Simulation summary

Calculations on substitutional Si on the W site in freestanding 2H-WS2 monolayer with r²SCAN+rVV10 yield a favoured charge state q for E_F in the middle of the gap of 0.00 e.